a bilayer of H-MoSTe (S-Mo-Te from the bottom) midway between AbA BaB and AbA CbC stacking (sites lettered from the bottom, anions in capitals) was studied in optB86b-vdW (remark: not checked against measurements; rough, as the gap is nearly or fully closed), where its ΔV (top vacuum − bottom vacuum) equals 2563.9 mV. a bilayer of GaSe-type GaInS2 (S-In-Ga-S from the bottom) on HfSe2 in AbC BccB stacking (sites lettered from the bottom, anions in capitals, strained to a common lattice) was studied in HSE06-D3(BJ) on r2SCAN+rVV10 geometries (remark: not checked against measurements), where its ΔV (top vacuum − bottom vacuum) equals 357.6 mV. a bilayer of GaSe-type In2SSe (S-In-In-Se from the bottom) in AbbA BccB stacking (sites lettered from the bottom, anions in capitals) was studied in rev-vdW-DF2 in Quantum ESPRESSO on VASP's geometries (remark: not checked against measurements; a Janus layer's step is sensitive to this code's pseudopotentials), where its ΔV (top vacuum − bottom vacuum) equals 267.0 mV. Within rev-vdW-DF2, the AcBbA BcCaB configuration of double-layer Ga2Te3 (α-In2Se3 structure type, inner cations tetrahedral, outer cations octahedral) (sites lettered from the bottom, anions in capitals) (remark: not checked against measurements; rough, as the gap is nearly or fully closed; a layer's own planes slip at some shifts, so it may keep its form only by symmetry) is found to have a ΔV (top vacuum − bottom vacuum) of -13.1 mV, an in-plane rigid-layer mode frequency of 11.2 1/cm, an ω_LBM (rigid layers) of 18.7 1/cm and a difference in mean electrostatic potential at the atomic sites (upper layer minus lower) of -17.3 mV. Within HSE06-D3(BJ) on r2SCAN+rVV10 geometries, a parallel bilayer of H-WTe2 on HfS2 in AbC CaC stacking (sites lettered from the bottom, anions in capitals, strained to a common lattice) (remark: not checked against measurements; rough, as the gap is nearly or fully closed) is found to have a ΔV (top vacuum − bottom vacuum) of 104.4 mV. Within optB86b-vdW, a parallel bilayer of GaSe-type AlSe on GaSe midway between AbbA BccB and AbbA CaaC stacking (sites lettered from the bottom, anions in capitals, strained to a common lattice) (remark: not checked against measurements) is found to have a ΔV (top vacuum − bottom vacuum) of 32.9 mV. PtSSe/PtSe2 heterobilayer (top/bottom) in AbC/AcB stacking, upper layer S-Pt-Se bottom to top (sites lettered from the bottom, anions in capitals, strained to a common lattice) was studied in optB86b-vdW (remark: not checked against measurements), where its ΔV (top vacuum − bottom vacuum) equals 542.3 mV, its in-plane rigid-layer mode frequency equals 17.8 1/cm and its ω_LBM (rigid layers) equals 28.4 1/cm. Within rev-vdW-DF2, a SnSSe (S-Sn-Se from the bottom) on SnSe2 bilayer midway between AbC AcB and AbC BaC stacking (sites lettered from the bottom, anions in capitals, strained to a common lattice) (remark: not checked against measurements) is found to have a ΔV (top vacuum − bottom vacuum) of 218.5 mV.